Simulation summary

According to r²SCAN+rVV10, a neutral platinum vacancy (site 4 of 5) in intermetallic Pt₅Cu₃ [P1, #1] (24 atoms per supercell) has a N(E) within ~0.4 eV of EF of 0.824 states/eV per atom.

According to HSE06 hybrid DFT, silver substituting for copper (site 4 of 4) in intermetallic Mo₃Cu₄Al₄ [Cm, #8] (site fraction 1/12) has a N(E) within ~0.4 eV of EF of 0.313 states/eV per atom.

According to optPBE-vdW, AlPdPt₂Ti₃Zn₂ [Amm2, #38] has a N(E) within ~0.4 eV of EF of 0.681 states/eV per atom.

At the HSE06 hybrid DFT level, SrRh6As4 [P-6m2] shows a N(E) within ~0.4 eV of EF of 0.361 states/eV per atom.

At the rev-vdW-DF2 level, hafnium nickel silicide (HfNi₂Si₂) [I4/mmm, #139] shows a N(E) within ~0.4 eV of EF of 0.546 states/eV per atom.

According to r²SCAN+SOC, LaFeAl11 [P-1] has a N(E) within ~0.4 eV of EF of 0.433 states/eV per atom.

At the OFR2 level, a neutral magnesium vacancy (site 1 of 3) in magnesium chromium manganese oxide (Mg₆CrMnO₈) [P4/mmm, #123] (32 atoms per supercell) shows a N(E) within ~0.4 eV of EF of 0.068 states/eV per atom, a spin polarisation of the electronic states near the Fermi level of 99.97 %, a net spin magnetisation per cell of 16 Bohr magnetons and a maximum local spin moment of 4.249 Bohr magnetons.

According to r2SCAN meta-GGA, magnesium substituting for zinc in ordered Ba₀.₅Sr₀.₅PdZn [P-3m1, #164] (site fraction 1/8) has a N(E) within ~0.4 eV of EF of 0.406 states/eV per atom.